Computed values

At the DFT-r2SCAN level, the 121Sb Mössbauer spectrum of Sr2YSbO6 [P21/c] shows an antimony isomer shift referenced to InSb of 8.40 mm/s, an e²qQ for Sb of -0.36 mm/s, a zz component of the Sb electric-field-gradient tensor in its principal axis system of 0.81 ×10²¹ V/m² and a η of the EFG at Sb of 0.88.

At the DFT-r2SCAN level, Nd11Ni4In9 [Cmmm] shows an average volume per atom of 26 Å^3/atom.

At the r²SCAN shifted to the HSE06 gap level, TbDyCu2O4 [P-3m1] shows a n(E ⊥ c) at 589 nm of 2.21 and a c-axis refractive index at 589 nm of 2.02.

According to r²SCAN+rVV10, CsSn2Cl5 [I4/mcm] has a mh (∥ ab) of 2.2 m₀ and a hole effective mass along the c axis of 5.1 m₀.

According to r²SCAN+rVV10, WTe2 [C2/m] has a compression modulus of 42 GPa.

According to r²SCAN+U, CuZnPu2O8 [Cmmm] has a formation energy of -2.1 eV atom⁻¹.

At the DFT-r2SCAN level, 193Ir Mössbauer spectroscopy of Rh5Ir2Zn [I4/mmm] shows a δIS (Ir, rel. to Ir metal) of 0.59 mm/s.

According to r²SCAN+rVV10, ordered SrSe0.25S0.75 [Pm-3m] has an average volume per atom of 28 Å^3/atom.

According to DFT-r2SCAN, TaVGeC [P63mc] has a reflectance at 450 nm of 52 %, a reflectance at 550 nm of 49 %, a reflectance at 633 nm of 46 % and a reflectance at 650 nm of 47 %.

According to r²SCAN+rVV10, C26H24N2O10S2Zn [P-1] has a valence-band separation Ev1 − Ev2 of 0.02 eV.

At the DFT-r2SCAN level, Hf4NbN5 [I4/m] shows a CIELAB lightness of 93, a redness (a*) of -1, a CIELAB b* of 6 and a colour coordinate C* (CIELAB) of 6.

At the DFT-r2SCAN level, Sr2(CN2)F2 [P-3m1] shows an electron effective mass m* of 0.62 m₀.

According to DFT-r2SCAN, TiGa2 [I41/amd] has a reflectance at 450 nm of 49 %, a reflectance at 550 nm of 51 %, a reflectance at 633 nm of 53 % and a reflectance at 650 nm of 53 %.

According to DFT-r2SCAN, IrIn5 [Pmma] has an average volume per atom of 23 Å^3/atom.

According to r²SCAN+rVV10, Zn2P2Se6 (zinc phosphorus triselenide) [C2/m] has a zz component of the Zn electric-field-gradient tensor in its principal axis system of -0.92 ×10²¹ V/m², a η of the EFG at Zn of 0.09, an unsigned quadrupole coupling constant (QCC) of Zn of 2.72 MHz, a highest ν_NQR(Zn) of 0.813 MHz, a zz component of the P electric-field-gradient tensor in its principal axis system of -0.28 ×10²¹ V/m² and a η of the EFG at P of 0.17.

At the DFT-r2SCAN level, La8PdIn2 [Immm] shows a Bader volume averaged over La sites of 30.0 Å³, a Bader volume averaged over Pd sites of 33.4 Å³ and a Bader volume averaged over In sites of 39.6 Å³.

At the DFT-r2SCAN level, BiNb6Te8 [P-3] shows a Bi 6s orbital occupancy per atom of 2.0, a centre of gravity of the occupied Bi 6s states with respect to the Fermi energy of -10.93 eV, a Bi 6p orbital occupancy per atom of 3.0, a centre of gravity of the occupied Bi 6p states with respect to the Fermi energy of -2.28 eV, a Nb 4d orbital occupancy per atom of 4.4 and a centre of gravity of the occupied Nb 4d states with respect to the Fermi energy of -2.30 eV.

At the DFT-r2SCAN level, Rh4CuAl3 [Pmmm] shows a calculated bandgap energy of 0.0 eV.

According to DFT-r2SCAN, Sr2Ca2Pd3 [C2/m] has a Fermi-level density of states of 0.38 per eV per atom.

According to DFT-r2SCAN, Ba2NiRh2 [Immm] (remark: metallic, and in good metals electrons carry most of the heat) has a bulk-to-shear modulus ratio of 3.19, a vl of 3.43 km s⁻¹, a speed of sound (transverse waves) of 1.61 km s⁻¹, a mean sound velocity vm of 1.82 km s⁻¹, a θ_Debye of 189 K and a minimum lattice thermal conductivity κ_min of 0.45 W/mK.

At the DFT-r2SCAN level, Fe4Ni15Cu [P4/mmm] shows a saturation magnetization of 1.23 T and a spin polarization at the Fermi level of -53 %.

According to r²SCAN+rVV10, SrCu2Bi2 [P21/m] has a worst-axis ρ0λ of 55.0 ×10⁻¹⁶ Ω m².

According to r²SCAN+U, FrGdW2O8 [C2/c] has a dNN(W–O) of 1.78 Å, a dNN(Gd–O) of 2.35 Å and a dNN(Fr–O) of 2.99 Å.

At the r²SCAN+SOC level, Ba2AlSbO6 [Fm-3m] shows a SO split-off energy of 0.018 eV, a magnitude of the valence-band spin splitting of 0.00 meV, a VB spin-splitting coefficient α of 0.00 eV Å, a conduction-electron spin splitting of 0.00 meV and a spin-splitting coefficient αCB of 0.00 eV Å.